DFT-r2SCAN predicts that CaAlH5 in C2/c has a magnetic moment of 0.00 μ_B/atom.

DFT-r2SCAN gives ZnP<sub>2</sub>O<sub>6</sub> in I-42m a magnetic moment of 0.00 μ_B/atom.